Calculated properties

| Crystal | Symmetry | Case | Method | Remark | Result |
|---|---|---|---|---|---|
| CaGeTe2 | Pm, #6 | Al on the Ge site, 1-in-8 replacement | HSE06 | - | net spin moment of the cell 1 μB; largest spin moment on one atom 0.271 μB |
| ScFrSe2 | P6_3/mmc, #194 | Bi on the Se site, 1-in-16 replacement | HSE06 | doubtful | net spin moment of the cell 0.000 μB; largest spin moment on one atom 0.000 μB |
| monoclinic TaLaO4 | P2_1/c, #14 | Sn on the Ta site, 1-in-4 replacement | r2SCAN+D3(BJ) | - | net spin moment of the cell 1 μB; largest spin moment on one atom 0.190 μB |
| BaH4O2Br2 | C2/c, #15 | N on the O site, 1-in-16 replacement | r2SCAN+D3(BJ) | - | net spin moment of the cell 1 μB |
| WZnO4 | P2/c, #13 | Fe on the Zn site, 1-in-4 replacement | PBEsol | - | net spin moment of the cell 4 μB; largest spin moment on one atom 3.418 μB |
| MgTe | R3m, #160 | Cl on the Te site (site 3 of 3), 1-in-12 replacement | TASK | doubtful: the moment doesn't fit the electron count, so bands are partly filled on this k-mesh | net spin moment of the cell 0.778 μB; largest spin moment on one atom 0.032 μB |
| Ca2Al2O5 | Ima2 | Hg substituting for Al (4-fold site), 1 in 8 | r2SCAN+rVV10 | doubtful: the moment doesn't fit the electron count, so bands are partly filled on this k-mesh | net spin moment of the cell 0.778 μB; largest spin moment on one atom 0.126 μB |
| Bi3LuO6 | R-3, #148 | Cd on the Lu site (site 1 of 2), 1-in-4 replacement | PBEsol | - | net spin moment of the cell 0.971 μB; largest spin moment on one atom 0.046 μB |